Crystal & Space group & System & Theory & Remark & Conduction-band effective mass [m_0] \\
\hline
LuScAl2O6 & I-42m & - & DFT-PBE & - & 1.20 \\
Ba2 Bi1 O6 Ta1 & R-3 & [1-100] axis strained uniaxially by -2% & DFT-PBE & doubtful: the cells may differ in a second way, such as a distortion that only some of them made, so their differences needn't come from the stated change & 0.50 \\
Bi1 Na2 Nb1 O6 & R-3 & - & revPBE & - & 0.62 \\
calcium fluoride & Pnnm & - & DFT-PBEsol & - & 0.60 \\